Crystal & Space group & Case & Method & Remark & CBM depth below vacuum [eV] \\
\hline
ScI3 & - & sheet & DFT-LDA & - & 4.34 \\
Cd5 S1 Se2 Te2(010) slab & Cm, no. 8 & 8.8 Å film & DFT (PBEsol) & - & 4.14 \\
F2 O6 P2 Ti1 & P$\bar{3}$m1, no. 164 & ultrathin sheet, 1 layer & DFT-LDA & - & 5.57 \\
WO$_2$Cl$_2$ (tungsten dioxydichloride) & Cc, no. 9 & ultrathin sheet, 3 layers & rVV10 & - & 6.00 \\
weissbergite (thallium antimony sulfide) & P$\bar{1}$, no. 2 & (001) slab, 11.2 Å film & DFT (r2SCAN) & - & 3.61 \\
Cd1 Hg1 S2(11$\bar{2}$0) slab & P3m1, no. 156 & 8.3 Å film & DFT (PBEsol) & - & 4.49 \\
KCrS$_2$ (potassium chromium disulfide) & P$\bar{3}$m1, no. 164 & (10$\bar{1}$0) slab, 9.3 Å film & DFT (PBEsol) & - & 3.55 \\
Cd3 Mg2 Te5(100) slab & C2, no. 5 & 15.3 Å film & DFT (r2SCAN) & - & 4.07 \\
rhombohedral perovskite barium cerate(11$\bar{2}$0) slab & - & 6.2 Å film & DFT (PBEsol) & - & 2.74 \\
YInO3 & Pnma & (001) surface, 10.9 Å film & DFT (r2SCAN) & - & 3.37 \\
Sr2Zn3O5 & Immm & (010) surface, 8.4 Å film & DFT (PBEsol) & - & 2.94 \\
CuZrF6 & C2/m & (100) surface, 8.6 Å film & mBEEF & - & 7.88 \\
Ag1 In1 S1 Te1(010) slab & Cc, no. 9 & 13.0 Å film & DFT (PBEsol) & - & 4.53 \\
ilmenite NiTiO3 & R-3 & (11-20) surface, 7.5 Å film & hybrid DFT (HSE06) & not the ground state & 4.06 \\
Cs2 H6 Si1(11$\bar{2}$0) slab & P$\bar{3}$m1, no. 164 & 5.7 Å film & DFT (PBEsol) & - & 1.77 \\
YNiO3 & Pnma & (100) surface, 11.0 Å film & hybrid DFT (HSE06) & doubtful & 5.82 \\